Computed values

| Crystal | Symmetry | Case | Theory | Solution energy of Sc on the Ta site [eV] | E_sol(Sc_Ta) at the solubility limit [eV] | Volume change per Sc atom substituting for Ta [Å³] |
|---|---|---|---|---|---|---|
| beta-Ta | No. 136 | Sc at infinite dilution | r2SCAN meta-GGA | 0.90 | 0.90 | 2.3 |